According to hybrid DFT (HSE06), interstitial C near the interface of SiO2 on 4H-SiC(1-100) (0.9 Å into the 4H-SiC from interface 1, bonded to 3 C at charge +2, bonded to 3 C + 1 Si at charge -4) (remark: one site in one model; includes a wider rearrangement of the stack; the defect moves or rebonds away from this site; this method missed its lab check) has an E_vert(+2 → +1) − EV in 4H-SiC of 1.34 eV, a Franck-Condon shift in the final state of the +2 → +1 charge transition of 0.80 eV and a 1D configuration coordinate offset ΔQ, charge states +2/+1 of 2.7 amu^½ Å.